crystal; system; method; remark; result
one N2 molecule on free-standing graphene with a divacancy; at the transition state for passing through; r2SCAN+rVV10; "bonds of the sheet break open; the gas bonds to the opening on its way, and may stay there; the molecule splits and forms again on the way; the molecule can also react with the sheet"; "max. harmonic vib. freq. of the guest (frozen host) 1962 cm⁻¹; harmonic wavenumber ν̃ of the 2nd highest guest mode (rigid membrane) 390 cm⁻¹; 3rd highest harmonic wavenumber of the guest with the sheet frozen 365 cm⁻¹; harmonic vibrational wavenumber ν̃ of the guest, 4th highest mode, host atoms frozen 159 cm⁻¹; magnitude of the imaginary frequency along the path for a fixed sheet 242 cm⁻¹"
one F atom on a suspended h-BN monolayer with a V_B whose 3 rim atoms are O-substituted; at the transition state for passing through; r2SCAN+rVV10; bonds of the sheet break open; "max. harmonic vib. freq. of the guest (frozen host) 751 cm⁻¹; harmonic wavenumber ν̃ of the 2nd highest guest mode (rigid membrane) 305 cm⁻¹; 3rd highest harmonic wavenumber of the guest with the sheet frozen 202 cm⁻¹"
one S atom on free-standing monolayer 1H-MoS2 with two S vacancies, one in each face and as close as they can be; at the transition state for passing through; r2SCAN+rVV10; "bonds of the sheet break open; changing places with one of the sheet's atoms may be far easier"; "max. harmonic vib. freq. of the guest (frozen host) 498 cm⁻¹; harmonic wavenumber ν̃ of the 2nd highest guest mode (rigid membrane) 497 cm⁻¹; partial-Hessian harmonic wavenumber of the guest, 3rd highest mode, imaginary reported as negative -184 cm⁻¹"
single N atom on free-standing 1L h-BN with a four-atom vacancy of one B plus its three first neighbours; at the transition state for passing through; r2SCAN+rVV10; "bonds of the sheet break open; changing places with one of the sheet's atoms may be far easier"; "max. harmonic vib. freq. of the guest (frozen host) 1123 cm⁻¹; harmonic wavenumber ν̃ of the 2nd highest guest mode (rigid membrane) 663 cm⁻¹; 3rd highest harmonic wavenumber of the guest with the sheet frozen 143 cm⁻¹"